Relaxed structures from a DFT study of Pt on B's site in Al7BN8 (Cm)

They can include metastable forms and reference structures, such as a clean host or a free molecule. Learned potentials proposed many of the starting structures, and made any amorphous part.

A periodic cell (Al42B5N48Pt, net moment 3 μB), relaxed in HSE06 with forces of up to 0.12 eV/Å left:
96
Lattice="9.7657 0 0.0055 4.8829 -9.1373 0.0027 -0.0177 0 -10.5579" pbc="T T T"
Al 0 -0.001 -10.554
Al 5.003 -6.079 -10.54
N 12.898 -6.089 -10.538
Al 9.886 -3.059 -10.539
N 8.016 -3.05 -10.541
N 3.12 0 -10.527
Al 5.005 -0.001 -10.544
Al 7.364 -7.588 -9.718
N 10.402 -7.588 -9.681
Al 12.259 -7.585 -9.674
Al 7.376 -1.553 -9.677
Al 2.482 -1.549 -9.721
N 5.519 -1.55 -9.684
N 5.482 -7.628 -9.633
Al 2.482 -4.617 -9.64
N 10.364 -4.6 -9.624
N 5.482 -4.538 -9.625
Al 7.366 -4.521 -9.636
N 10.366 -1.51 -9.632
N 8.067 -7.375 -8.001
N 3.184 -1.763 -8.004
Al 4.855 -7.564 -7.878
Al 9.931 -7.566 -7.894
Al 5.048 -1.573 -7.896
Al 9.74 -1.575 -7.876
N 12.726 -7.473 -7.808
N 3.028 -4.768 -7.789
Al 4.941 -4.585 -7.85
Al 9.823 -4.553 -7.848
N 7.911 -4.37 -7.785
N 7.844 -1.662 -7.81
N 5.534 -6.101 -6.995
N 10.6 -6.062 -6.99
B 12.206 -6.085 -7.002
Al 7.371 -5.991 -6.982
Al 2.489 -3.147 -6.985
N 5.72 -3.076 -6.994
B 7.325 -3.049 -7.005
N 10.417 -3.037 -6.994
N 0.423 -0.001 -7.013
Pt 2.53 -0.001 -7.047
N 5.48 0 -6.989
Al 7.374 0.001 -6.972
N 12.751 -6.099 -5.398
N 7.869 -3.04 -5.4
Al 4.879 -6.096 -5.275
N 8.005 -6.093 -5.253
Al 5.005 -3.052 -5.252
N 3.123 -3.046 -5.255
Al 9.762 -3.043 -5.273
Al 9.888 -6.086 -5.247
Al 0.031 -0.001 -5.207
Al 4.939 -0.001 -5.202
N 7.932 -0.001 -5.215
N 3.084 0 -5.006
Al 2.499 -4.55 -4.367
N 5.5 -4.599 -4.36
Al 7.381 -4.588 -4.365
N 10.383 -4.538 -4.357
N 5.48 -7.594 -4.346
N 10.396 -7.606 -4.331
Al 12.256 -7.626 -4.334
Al 7.364 -7.537 -4.274
Al 2.481 -1.602 -4.278
N 5.514 -1.532 -4.335
Al 7.374 -1.513 -4.336
N 10.363 -1.545 -4.343
Al 4.96 -7.624 -2.562
Al 9.846 -7.591 -2.562
Al 4.963 -4.561 -2.584
Al 9.846 -4.577 -2.581
Al 4.963 -1.548 -2.567
Al 9.842 -1.515 -2.558
N 12.813 -7.747 -2.496
N 7.927 -7.444 -2.462
N 7.929 -4.686 -2.53
N 3.046 -4.451 -2.532
N 3.043 -1.692 -2.466
N 7.93 -1.39 -2.498
N 5.712 -6.084 -1.733
B 7.353 -6.071 -1.71
N 10.437 -6.078 -1.709
Al 12.273 -6.088 -1.701
B 2.471 -3.067 -1.712
N 5.555 -3.059 -1.713
N 10.596 -3.054 -1.731
Al 7.391 -3.049 -1.704
N 0.676 0 -1.713
Al 2.515 0 -1.707
N 5.711 -0.001 -1.742
B 7.35 0.001 -1.719
N 7.862 -6.048 -0.162
N 2.981 -3.091 -0.165
N 7.889 0 -0.133
Al 9.764 -6.086 -0.002
Al 4.883 -3.053 -0.006

A periodic cell (Al42B5N48Pt, charge +3), relaxed in DD-RSH-CAM with forces of up to 0.13 eV/Å left:
96
Lattice="9.7657 0 0.0055 4.8829 -9.1373 0.0027 -0.0177 0 -10.5579" pbc="T T T"
Al 4.992 -6.072 -10.55
N 12.895 -6.093 -10.54
Al 9.874 -3.064 -10.547
N 8.011 -3.045 -10.543
N 3.121 0 -10.528
Al 7.323 -7.595 -9.799
Al 2.441 -1.542 -9.8
N 10.388 -7.584 -9.675
Al 12.262 -7.591 -9.696
Al 2.477 -4.626 -9.656
Al 7.36 -4.514 -9.653
N 5.505 -1.552 -9.678
Al 7.378 -1.548 -9.698
N 5.475 -7.633 -9.641
N 10.366 -4.594 -9.626
N 5.484 -4.542 -9.63
N 10.358 -1.503 -9.637
Al 4.882 -7.547 -7.896
N 8.031 -7.502 -7.938
Al 9.997 -7.531 -7.906
Al 4.946 -4.591 -7.866
Al 9.828 -4.545 -7.863
N 3.147 -1.633 -7.939
Al 5.114 -1.602 -7.909
Al 9.764 -1.589 -7.893
N 12.741 -7.506 -7.805
N 3.037 -4.743 -7.802
N 7.919 -4.397 -7.799
N 7.852 -1.634 -7.805
Pt 7.612 -9.135 -7.023
N 10.247 -9.136 -6.99
N 5.529 -6.102 -6.995
N 10.605 -6.052 -6.987
B 12.214 -6.072 -6.97
N 5.72 -3.083 -6.992
B 7.333 -3.06 -6.974
N 10.412 -3.035 -6.992
N 0.712 0 -7.004
Al 7.351 0.001 -6.98
Al 7.339 -5.943 -6.944
Al 2.456 -3.193 -6.946
N 12.742 -6.09 -5.406
N 7.859 -3.047 -5.41
Al 4.864 -6.088 -5.273
N 8.005 -6.094 -5.254
N 3.123 -3.044 -5.256
Al 9.747 -3.049 -5.27
N 7.964 0 -5.258
Al 9.893 -6.076 -5.239
Al 5.011 -3.061 -5.242
Al 0.065 0.001 -5.181
Al 5.001 0 -5.165
N 3.06 -0.002 -5.14
Al 2.492 -4.555 -4.351
N 5.497 -4.605 -4.36
N 10.379 -4.532 -4.357
N 5.479 -7.587 -4.345
N 10.398 -7.608 -4.338
Al 12.272 -7.625 -4.341
Al 7.375 -4.583 -4.349
N 5.516 -1.529 -4.341
Al 7.389 -1.512 -4.343
N 10.361 -1.549 -4.342
Al 7.329 -7.472 -4.245
Al 2.445 -1.667 -4.248
Al 4.948 -7.624 -2.551
Al 9.861 -7.59 -2.557
Al 4.963 -4.557 -2.58
Al 9.844 -4.578 -2.577
Al 4.977 -1.546 -2.559
N 12.809 -7.743 -2.513
N 7.94 -7.476 -2.482
N 7.924 -4.698 -2.521
N 3.041 -4.44 -2.523
N 3.055 -1.664 -2.485
Al 9.831 -1.513 -2.548
N 7.926 -1.395 -2.514
N 5.719 -6.085 -1.736
B 7.338 -6.05 -1.719
N 10.437 -6.078 -1.714
Al 12.269 -6.09 -1.702
B 2.455 -3.091 -1.722
N 5.555 -3.057 -1.717
Al 7.387 -3.049 -1.705
N 10.602 -3.05 -1.732
N 0.677 0.001 -1.714
Al 2.51 -0.001 -1.715
N 5.714 0.001 -1.745
B 7.344 -0.001 -1.732
N 7.873 -6.052 -0.146
N 2.989 -3.087 -0.148
N 7.873 -0.001 -0.144
Al 9.774 -6.073 -0.014
Al 4.891 -3.063 -0.017
Al 5.028 0 0.003
Al 9.758 0 -0.009

A periodic cell (Al42B5N48Pt, charge +2, net moment 1 μB), relaxed in DD-RSH-CAM with forces of up to 0.17 eV/Å left:
96
Lattice="9.7657 0 0.0055 4.8829 -9.1373 0.0027 -0.0177 0 -10.5579" pbc="T T T"
Al 4.997 -6.077 -10.544
N 12.897 -6.096 -10.537
Al 9.879 -3.063 -10.543
N 8.014 -3.044 -10.54
N 3.116 -0.001 -10.502
Al 5.008 -0.001 -10.544
Al 7.34 -7.581 -9.753
Al 2.455 -1.565 -9.765
N 10.389 -7.584 -9.668
Al 12.26 -7.591 -9.684
Al 2.479 -4.627 -9.651
N 5.51 -1.555 -9.677
Al 7.378 -1.549 -9.689
N 5.48 -7.632 -9.632
N 10.366 -4.597 -9.623
N 5.481 -4.541 -9.626
Al 7.36 -4.511 -9.646
N 10.36 -1.507 -9.633
N 3.144 -1.759 -7.963
Al 4.891 -7.561 -7.879
Al 9.948 -7.519 -7.901
N 8.025 -7.402 -7.925
Al 4.939 -4.595 -7.858
Al 9.822 -4.546 -7.855
Al 5.062 -1.627 -7.913
Al 9.773 -1.582 -7.88
N 12.742 -7.514 -7.801
N 3.03 -4.773 -7.794
N 7.913 -4.374 -7.791
N 7.856 -1.631 -7.804
Pt 2.746 -0.013 -7.072
N 5.529 -6.098 -6.989
N 10.609 -6.057 -6.987
B 12.218 -6.08 -6.978
Al 2.465 -3.201 -6.956
N 5.726 -3.084 -6.992
B 7.335 -3.057 -6.981
N 10.412 -3.043 -6.988
N 0.714 -0.005 -7.02
N 5.329 -0.006 -7.011
Al 7.335 -0.004 -6.983
Al 7.347 -5.94 -6.942
N 12.748 -6.093 -5.398
N 7.866 -3.041 -5.4
N 12.847 -9.136 -5.258
Al 4.871 -6.088 -5.27
N 3.126 -3.049 -5.254
Al 9.755 -3.047 -5.268
Al 4.959 -9.135 -5.205
Al 9.853 -9.133 -5.174
N 8.009 -6.078 -5.243
Al 9.893 -6.079 -5.24
Al 5.011 -3.054 -5.246
N 7.939 -9.12 -5.124
Al 2.493 -4.551 -4.353
N 5.496 -4.598 -4.356
N 10.38 -4.535 -4.354
N 5.478 -7.589 -4.345
N 10.399 -7.612 -4.336
Al 12.27 -7.628 -4.344
Al 7.341 -7.49 -4.269
Al 7.375 -4.579 -4.347
Al 2.46 -1.636 -4.277
N 5.514 -1.52 -4.341
Al 7.386 -1.506 -4.346
N 10.363 -1.543 -4.344
Al 4.953 -7.625 -2.554
Al 9.856 -7.591 -2.556
Al 4.964 -4.558 -2.579
Al 9.846 -4.577 -2.576
Al 4.972 -1.543 -2.561
Al 9.838 -1.511 -2.552
N 12.809 -7.746 -2.51
N 7.933 -7.469 -2.479
N 7.927 -4.69 -2.519
N 3.044 -4.445 -2.526
N 3.051 -1.66 -2.488
N 7.928 -1.389 -2.514
N 5.561 -9.136 -1.708
Al 7.395 -9.135 -1.695
N 10.595 -9.135 -1.736
N 5.718 -6.086 -1.733
B 7.345 -6.059 -1.713
N 10.44 -6.079 -1.714
Al 12.274 -6.091 -1.699
B 2.462 -3.085 -1.719
N 5.557 -3.055 -1.719
Al 7.391 -3.045 -1.702
N 10.601 -3.05 -1.732
B 7.348 0.001 -1.725
N 2.989 -3.092 -0.162
N 7.873 -6.05 -0.147
N 7.879 0 -0.137
Al 9.774 -6.076 -0.013
Al 4.891 -3.062 -0.018
Al 0.004 0 -0.006

A periodic cell (Al42B5N48Pt, charge +1, net moment 2 μB), relaxed in DD-RSH-CAM:
96
Lattice="9.7657 0 0.0055 4.8829 -9.1373 0.0027 -0.0177 0 -10.5579" pbc="T T T"
Al 4.996 -6.078 -10.543
N 12.895 -6.093 -10.536
Al 9.878 -3.061 -10.541
N 8.012 -3.045 -10.538
N 3.118 0 -10.52
Al 5.005 -0.001 -10.546
Al 2.463 -1.555 -9.751
Al 7.346 -7.583 -9.747
N 10.399 -7.588 -9.676
Al 12.262 -7.591 -9.681
N 5.515 -1.551 -9.679
Al 7.378 -1.548 -9.683
N 5.473 -7.632 -9.637
Al 2.476 -4.623 -9.647
N 10.36 -4.598 -9.621
N 5.477 -4.54 -9.624
Al 7.359 -4.516 -9.644
N 10.356 -1.506 -9.634
N 8.027 -7.362 -8.009
N 3.142 -1.776 -8.013
Al 4.893 -7.57 -7.876
Al 9.909 -7.523 -7.915
Al 4.937 -4.594 -7.854
Al 9.819 -4.546 -7.851
Al 5.025 -1.615 -7.918
Al 9.776 -1.568 -7.874
N 12.74 -7.515 -7.801
N 3.025 -4.774 -7.791
N 7.908 -4.365 -7.788
N 7.854 -1.625 -7.802
N 5.529 -6.099 -6.991
N 10.602 -6.064 -6.993
B 12.213 -6.082 -6.986
Al 7.358 -5.966 -6.969
Al 2.474 -3.171 -6.972
N 5.719 -3.074 -6.997
B 7.33 -3.052 -6.991
N 10.412 -3.039 -6.988
N 0.681 0 -7.008
Pt 2.71 0 -7.033
N 5.309 -0.001 -6.994
Al 7.312 0 -6.974
N 12.748 -6.095 -5.399
N 7.865 -3.042 -5.402
Al 4.872 -6.09 -5.272
N 8.004 -6.093 -5.252
N 3.122 -3.044 -5.254
Al 9.755 -3.048 -5.269
N 7.96 0 -5.256
Al 9.89 -6.087 -5.245
Al 5.007 -3.051 -5.248
Al 0.076 0 -5.206
Al 4.926 0 -5.149
N 3.057 0 -4.983
N 5.497 -4.597 -4.36
Al 7.377 -4.587 -4.359
Al 2.495 -4.55 -4.362
N 10.38 -4.54 -4.357
N 5.474 -7.586 -4.341
N 10.403 -7.609 -4.331
Al 12.269 -7.63 -4.344
Al 7.349 -7.515 -4.257
Al 2.466 -1.622 -4.26
N 10.357 -1.551 -4.339
N 5.521 -1.528 -4.334
Al 7.386 -1.508 -4.346
Al 4.952 -7.623 -2.556
Al 9.849 -7.587 -2.557
Al 4.962 -4.562 -2.582
Al 9.844 -4.576 -2.579
Al 4.966 -1.55 -2.56
Al 9.835 -1.515 -2.553
N 12.807 -7.748 -2.507
N 7.927 -7.448 -2.463
N 7.926 -4.686 -2.529
N 3.043 -4.452 -2.531
N 3.045 -1.687 -2.467
N 7.925 -1.39 -2.509
N 5.713 -6.085 -1.733
B 7.352 -6.065 -1.709
N 10.439 -6.077 -1.713
Al 12.273 -6.09 -1.699
B 2.469 -3.076 -1.71
N 5.557 -3.06 -1.716
N 10.596 -3.053 -1.73
Al 7.391 -3.048 -1.702
N 0.677 0 -1.716
Al 2.514 0 -1.704
N 5.709 0 -1.742
B 7.346 0 -1.724
N 7.867 -6.045 -0.158
N 2.984 -3.094 -0.162
N 7.883 -0.001 -0.138
Al 9.769 -6.08 -0.011
Al 4.886 -3.058 -0.014
Al 0.007 -0.001 -0.008

A periodic cell (Al42B5N48Pt, net moment 1 μB), relaxed in DD-RSH-CAM:
96
Lattice="9.7657 0 0.0055 4.8829 -9.1373 0.0027 -0.0177 0 -10.5579" pbc="T T T"
Al 4.995 -6.078 -10.54
N 12.891 -6.092 -10.532
Al 9.877 -3.061 -10.539
N 8.008 -3.046 -10.535
N 3.115 -0.001 -10.504
Al 5.002 0 -10.538
Al 7.356 -7.569 -9.71
N 10.4 -7.586 -9.676
Al 12.262 -7.591 -9.67
Al 2.47 -1.573 -9.723
N 5.52 -1.552 -9.682
Al 7.379 -1.547 -9.675
N 5.475 -7.626 -9.638
Al 2.476 -4.619 -9.634
N 10.356 -4.599 -9.618
N 5.472 -4.538 -9.621
Al 7.357 -4.517 -9.631
N 10.356 -1.513 -9.638
N 8.035 -7.248 -8.008
N 3.153 -1.905 -8.032
Al 4.906 -7.581 -7.867
Al 9.876 -7.505 -7.914
Al 4.995 -1.639 -7.922
Al 9.787 -1.561 -7.867
N 12.742 -7.52 -7.798
N 3.017 -4.807 -7.779
Al 4.924 -4.59 -7.846
Al 9.808 -4.551 -7.843
N 7.899 -4.336 -7.777
N 7.857 -1.622 -7.801
Pt 2.753 -0.013 -7.145
N 5.523 -6.092 -6.986
N 10.607 -6.068 -6.987
B 12.215 -6.095 -6.989
Al 7.355 -5.946 -6.96
Al 2.471 -3.194 -6.967
N 5.724 -3.072 -6.99
B 7.331 -3.043 -6.994
N 10.405 -3.049 -6.984
N 0.683 -0.004 -7.042
N 5.291 -0.005 -7.017
Al 7.303 -0.003 -6.983
N 12.751 -6.101 -5.389
N 7.869 -3.035 -5.392
Al 4.874 -6.091 -5.269
Al 9.758 -3.046 -5.267
N 7.967 0 -5.264
Al 9.777 -9.136 -5.162
N 8.007 -6.076 -5.239
Al 9.889 -6.088 -5.244
N 3.124 -3.056 -5.246
Al 5.006 -3.048 -5.248
Al 0.104 0.001 -5.244
N 7.945 -9.129 -4.962
Al 2.495 -4.553 -4.358
N 5.498 -4.594 -4.356
Al 7.378 -4.58 -4.354
N 10.382 -4.541 -4.352
N 5.475 -7.587 -4.345
N 10.408 -7.613 -4.335
Al 12.272 -7.636 -4.348
Al 7.359 -7.528 -4.276
Al 2.478 -1.601 -4.283
N 5.524 -1.522 -4.339
Al 7.389 -1.5 -4.35
N 10.36 -1.547 -4.344
Al 4.957 -7.625 -2.562
Al 9.845 -7.588 -2.563
Al 4.96 -4.561 -2.581
Al 9.843 -4.575 -2.578
Al 4.962 -1.547 -2.567
Al 9.842 -1.512 -2.56
N 12.808 -7.749 -2.504
N 7.924 -7.441 -2.46
N 7.927 -4.677 -2.526
N 3.044 -4.459 -2.53
N 3.041 -1.691 -2.467
N 7.927 -1.387 -2.507
Al 7.398 -9.135 -1.693
N 10.589 -9.136 -1.736
N 5.708 -6.084 -1.732
B 7.355 -6.069 -1.705
N 10.438 -6.078 -1.712
Al 12.273 -6.092 -1.696
B 2.472 -3.072 -1.71
N 5.555 -3.057 -1.717
N 10.591 -3.053 -1.731
Al 7.39 -3.044 -1.699
N 0.678 0.001 -1.714
B 7.349 0.001 -1.72
N 7.862 -6.041 -0.163
N 2.979 -3.099 -0.175
N 7.887 0 -0.135
Al 9.763 -6.082 -0.007
Al 4.88 -3.055 -0.012
Al 0.016 0 0

A periodic cell (Al42B5N48Pt, charge -1), relaxed in DD-RSH-CAM:
96
Lattice="9.7657 0 0.0055 4.8829 -9.1373 0.0027 -0.0177 0 -10.5579" pbc="T T T"
N 3.121 0 -10.554
Al 4.992 -6.075 -10.548
N 12.886 -6.088 -10.537
Al 9.875 -3.063 -10.545
N 8.003 -3.048 -10.54
N 5.468 -7.623 -9.655
Al 7.357 -7.595 -9.705
N 10.405 -7.59 -9.688
Al 12.261 -7.59 -9.677
Al 2.474 -1.543 -9.709
N 5.522 -1.547 -9.691
Al 7.378 -1.547 -9.68
N 10.351 -1.514 -9.653
Al 2.472 -4.61 -9.637
N 10.349 -4.603 -9.624
N 5.467 -4.534 -9.627
Al 7.354 -4.526 -9.634
N 8.049 -7.194 -8.055
N 3.164 -1.944 -8.059
Al 4.902 -7.586 -7.88
Al 9.867 -7.506 -7.925
Al 4.917 -4.585 -7.852
Al 4.983 -1.632 -7.928
Al 9.786 -1.551 -7.878
N 12.735 -7.516 -7.808
N 3.011 -4.81 -7.781
Al 9.8 -4.553 -7.849
N 7.893 -4.327 -7.779
N 7.852 -1.622 -7.811
Pt 2.732 -0.001 -7.259
N 5.539 -9.136 -7.069
N 5.52 -6.089 -6.998
N 10.606 -6.067 -6.996
B 12.213 -6.097 -7.003
Al 7.355 -5.952 -6.967
Al 2.473 -3.185 -6.97
N 5.724 -3.069 -6.999
B 7.329 -3.04 -7.007
N 10.403 -3.048 -6.996
N 5.295 -0.001 -7.024
Al 7.296 0 -6.987
N 12.755 -6.102 -5.396
N 7.873 -3.035 -5.398
Al 4.876 -6.092 -5.28
Al 9.888 -6.093 -5.254
Al 5.006 -3.045 -5.257
Al 9.759 -3.046 -5.277
Al 0.131 0 -5.268
N 7.981 0 -5.273
N 8.006 -6.076 -5.243
N 3.123 -3.061 -5.246
Al 4.854 0 -5.162
N 3.094 0.001 -4.784
N 5.473 -7.583 -4.354
Al 12.277 -7.64 -4.36
Al 2.496 -4.558 -4.364
N 5.499 -4.593 -4.365
Al 7.379 -4.578 -4.361
N 10.382 -4.544 -4.361
N 10.357 -1.554 -4.352
N 5.537 -1.529 -4.35
Al 7.394 -1.498 -4.363
N 10.42 -7.608 -4.347
Al 7.366 -7.538 -4.268
Al 2.483 -1.598 -4.271
Al 4.957 -7.623 -2.574
Al 9.832 -7.588 -2.583
Al 4.958 -4.562 -2.589
Al 9.841 -4.576 -2.586
Al 4.949 -1.549 -2.586
Al 9.841 -1.514 -2.571
N 12.808 -7.752 -2.511
N 7.928 -4.661 -2.536
N 3.046 -4.476 -2.539
N 3.031 -1.736 -2.451
N 7.927 -1.384 -2.513
N 7.914 -7.401 -2.448
N 5.703 0 -1.756
N 5.699 -6.08 -1.739
B 7.357 -6.074 -1.701
N 10.433 -6.082 -1.718
Al 12.269 -6.097 -1.703
B 2.474 -3.064 -1.705
N 5.55 -3.055 -1.722
N 10.582 -3.056 -1.736
Al 7.386 -3.04 -1.706
N 0.68 0.001 -1.731
Al 2.522 0 -1.738
B 7.347 0 -1.735
N 7.852 -6.042 -0.171
N 2.969 -3.096 -0.175
N 7.888 0 -0.145
Al 9.75 -6.089 -0.012
Al 4.867 -3.048 -0.015
Al 0.018 0 -0.014
Al 5.017 0 0.003

A periodic cell (Al42B5N48Pt, charge -2, net moment 1 μB), relaxed in DD-RSH-CAM with forces of up to 0.11 eV/Å left:
96
Lattice="9.7657 0 0.0055 4.8829 -9.1373 0.0027 -0.0177 0 -10.5579" pbc="T T T"
Al 0.013 0.001 -10.555
Al 5.003 -6.073 -10.538
Al 9.735 -6.103 -10.546
N 12.895 -6.078 -10.527
N 8.012 -3.058 -10.531
Al 9.886 -3.066 -10.534
Al 4.854 -3.038 -10.55
Al 5.016 -0.001 -10.547
Al 7.37 -7.618 -9.673
N 10.427 -7.598 -9.682
Al 12.275 -7.584 -9.664
Al 7.388 -1.556 -9.664
Al 2.487 -1.522 -9.679
N 5.54 -1.541 -9.683
N 5.471 -7.617 -9.647
Al 2.484 -4.599 -9.624
N 10.359 -4.608 -9.616
N 5.479 -4.533 -9.62
Al 7.367 -4.539 -9.623
N 10.355 -1.519 -9.646
N 8.129 -7.161 -8.078
N 3.228 -1.95 -8.072
Al 4.889 -7.582 -7.864
Al 9.914 -7.551 -7.893
Al 5.017 -1.582 -7.894
Al 9.773 -1.558 -7.863
N 12.738 -7.475 -7.806
N 3.023 -4.799 -7.772
Al 4.929 -4.571 -7.842
Al 9.809 -4.567 -7.838
N 7.9 -4.332 -7.768
N 7.857 -1.661 -7.808
Pt 7.452 -9.119 -7.353
N 5.537 -6.083 -6.995
N 10.623 -6.066 -6.983
B 12.22 -6.099 -7.009
Al 7.378 -5.974 -6.974
Al 2.495 -3.159 -6.979
N 5.736 -3.067 -6.989
N 10.42 -3.054 -6.991
B 7.337 -3.035 -7.018
N 0.401 -0.002 -7.031
N 5.488 0.001 -6.989
Al 7.392 0 -6.964
N 12.773 -6.102 -5.378
N 7.89 -3.034 -5.379
Al 4.894 -6.099 -5.274
Al 5.017 -3.046 -5.253
Al 9.776 -3.04 -5.271
N 8.017 -6.076 -5.24
Al 9.9 -6.091 -5.248
N 3.134 -3.06 -5.244
Al 0.09 0 -5.242
Al 4.896 0 -5.193
N 7.966 -0.001 -5.207
N 3.134 0 -4.816
Al 2.508 -4.556 -4.362
N 5.51 -4.595 -4.354
Al 7.391 -4.58 -4.36
N 5.489 -7.587 -4.339
Al 7.385 -7.556 -4.284
N 10.423 -7.599 -4.329
Al 12.274 -7.633 -4.338
N 10.393 -4.543 -4.35
Al 2.502 -1.582 -4.285
N 10.373 -1.55 -4.338
N 5.54 -1.539 -4.332
Al 7.391 -1.505 -4.34
Al 4.969 -7.621 -2.563
Al 9.837 -7.589 -2.573
Al 4.965 -4.561 -2.58
Al 9.849 -4.578 -2.576
Al 4.954 -1.549 -2.577
Al 9.854 -1.516 -2.562
N 12.819 -7.748 -2.49
N 7.919 -7.405 -2.453
N 7.936 -4.661 -2.531
N 3.053 -4.475 -2.533
N 3.036 -1.732 -2.455
N 7.939 -1.389 -2.492
N 5.708 -6.079 -1.732
B 7.365 -6.08 -1.693
N 10.438 -6.083 -1.702
Al 12.276 -6.093 -1.689
B 2.481 -3.057 -1.697
N 5.554 -3.055 -1.706
N 10.591 -3.059 -1.727
Al 7.392 -3.044 -1.692
N 0.689 0 -1.72
Al 2.531 0.001 -1.734
N 5.718 -0.001 -1.748
B 7.36 -0.002 -1.718
N 7.855 -6.053 -0.172
N 2.974 -3.086 -0.171
N 7.903 -0.002 -0.13
N 3.159 0 -0.009

A periodic cell (Al42B5N48Pt, charge -3), relaxed in DD-RSH-CAM with forces of up to 0.11 eV/Å left:
96
Lattice="9.7657 0 0.0055 4.8829 -9.1373 0.0027 -0.0177 0 -10.5579" pbc="T T T"
Al 4.996 -6.06 -10.547
Al 9.72 -6.134 -10.518
N 12.893 -6.066 -10.532
N 8.014 -3.072 -10.528
Al 9.886 -3.076 -10.525
Al 4.844 -3.029 -10.535
Al 5.023 -0.001 -10.545
N 5.438 -7.609 -9.685
N 10.481 -7.621 -9.695
Al 12.319 -7.588 -9.658
Al 7.389 -1.565 -9.662
Al 2.497 -1.518 -9.657
N 5.548 -1.535 -9.687
Al 7.348 -7.634 -9.637
Al 2.476 -4.598 -9.616
Al 7.368 -4.559 -9.612
N 10.35 -4.621 -9.612
N 5.478 -4.527 -9.626
N 10.362 -1.524 -9.643
N 8.288 -7.01 -8.196
N 3.255 -1.957 -8.091
Al 4.966 -7.602 -7.852
Al 9.973 -7.581 -7.893
Al 5.001 -1.55 -7.89
Al 9.767 -1.6 -7.865
N 12.776 -7.473 -7.8
N 3.018 -4.798 -7.77
Al 9.791 -4.612 -7.83
Al 4.917 -4.543 -7.848
N 7.884 -4.34 -7.752
N 7.859 -1.686 -7.818
Pt 7.241 -8.677 -7.316
N 10.655 -6.082 -6.97
B 12.236 -6.106 -7.018
N 5.511 -6.041 -6.994
Al 7.362 -6.042 -6.986
Al 2.499 -3.141 -7
N 5.732 -3.051 -6.989
N 10.418 -3.086 -6.991
B 7.326 -3.047 -7.035
N 0.295 -0.067 -6.993
N 5.557 -0.008 -6.98
Al 7.454 -0.011 -6.958
N 12.78 -6.106 -5.358
N 7.892 -3.035 -5.367
Al 4.893 -6.094 -5.275
Al 9.906 -6.097 -5.251
N 3.132 -3.062 -5.252
Al 5.017 -3.046 -5.259
Al 9.775 -3.046 -5.271
N 8.026 -6.072 -5.245
Al 0.072 -0.014 -5.215
Al 4.907 -0.002 -5.218
N 7.957 -0.005 -5.173
N 3.146 -0.015 -4.833
Al 2.51 -4.559 -4.367
N 5.513 -4.591 -4.353
Al 7.394 -4.582 -4.366
N 5.486 -7.589 -4.34
Al 7.384 -7.567 -4.321
N 10.422 -7.602 -4.328
Al 12.271 -7.633 -4.328
N 10.396 -4.547 -4.346
Al 2.506 -1.587 -4.293
N 10.379 -1.563 -4.327
N 5.535 -1.544 -4.33
Al 7.383 -1.514 -4.333
Al 4.97 -7.621 -2.564
Al 9.829 -7.593 -2.579
Al 4.961 -4.557 -2.583
Al 9.842 -4.588 -2.573
Al 4.949 -1.551 -2.579
Al 9.853 -1.526 -2.557
N 12.819 -7.748 -2.479
N 7.911 -7.416 -2.471
N 7.931 -4.664 -2.532
N 3.048 -4.478 -2.532
N 3.032 -1.734 -2.457
N 7.936 -1.402 -2.485
N 5.715 -0.005 -1.752
N 5.699 -6.075 -1.741
B 7.361 -6.087 -1.697
N 10.422 -6.091 -1.693
Al 12.26 -6.095 -1.683
B 2.479 -3.063 -1.695
N 5.545 -3.055 -1.7
Al 7.384 -3.055 -1.685
N 10.585 -3.067 -1.722
N 0.688 -0.006 -1.726
Al 2.53 0 -1.731
B 7.362 -0.009 -1.71
N 7.838 -6.067 -0.194
N 2.962 -3.086 -0.179
N 7.912 -0.017 -0.139
Al 0.033 -0.008 -0.002
N 3.159 0.001 -0.002
